Calculations on Hg6S4SeTe (P3m1) (in the Cd6S4SeTe lattice) with WC yield a calculated bandgap energy of 0.0 eV.
With PBEsol, we obtain for the Sr-Ag-Sn compound SrAgSn (P-6m2) a volume of 27 Å3/atom.
With PET-OMat-S (machine-learned potential), we obtain for manganese zinc germanide (Mn6ZnGe) (P-6m2) a heat of formation of 0.0 eV atom⁻¹.
Calculations on yttrium scandium indium nitride (YSc2InN4) (Pmmm) with HSE06 yield a calculated Eg (direct) of 1.813 eV.
Calculations on zinc gallium fluoride (ZnGaF5) (Immm) with PBEsol+D3(BJ) (remark: doubtful) yield a hole effective mass (harmonic mean over directions) of 3.140 mₑ.
With HISS, we obtain for Ti2PtSe6 (C2/m) (remark: doubtful) a calculated bandgap energy of 0.5 eV.
With r2SCAN, we obtain for InGaP2 (P3m1) (+0.75% biaxial strain in the (0001) plane) a volume of 23 Å3/atom.
Calculations on gallium aluminum antimonide (GaAl2Sb3) (P3m1) (ordered P3m1 structure with 33% unlike-atom pairs) with r2SCAN+D4 yield a total-energy difference E − E(ordered P63mc) of -0.049 meV/atom.
With r2SCAN, we obtain for UAl2 (Fd-3m) (+1% uniaxial strain along [001]) (remark: doubtful) a ΔE vs. the undeformed cell of 0.963 meV/atom and a stress along the uniaxial loading direction (positive for tension) of 1.674 GPa.
Calculations on rock-salt NbC with SevenNet-l3i5 (machine-learned potential) (remark: without LO-TO splitting) yield an ω_max(Γ) of 457 cm^-1. Measurements on NbC (Fm-3m) find a zone-centre TO phonon of 17 THz (zone-centre optical mode, TO and LO not distinguished).
With r2SCAN, we obtain for Au2CuSn4 (C2/m) (+1.5% biaxial strain in the (010) plane) (remark: doubtful) a ΔE vs. the undeformed cell of 3.512 meV/atom.
With PBEsol, we obtain for CaScAgTe3 (Cmcm) a K0 of 46 GPa.